Calculated properties

gaseous Fe(CO)3(thf)⁺, quartet, cation of: tricarbonyl(tetrahydrofuran)iron by PBE0-D3(BJ)//ωB97X-D3(BJ) (remark: a ground state's spin is unsure) -> electronic energy difference E(doublet) − E(quartet) 0.17 eV
gaseous Cr(CO)4(PMe3)⁺, quartet, cation of: tetracarbonyl(trimethylphosphine)chromium by r²SCAN-D4//ωB97X-D3(BJ) (remark: a ground state's spin is unsure) -> electronic energy difference E(doublet) − E(quartet) -0.20 eV